* dissociative electron attachment to gas-phase MgO yielding O⁻ and Mg: r²SCAN-D4//ωB97X-D3(BJ) (remark: not checked against measurements) thermochemical threshold energy at 0 K 1.12 eV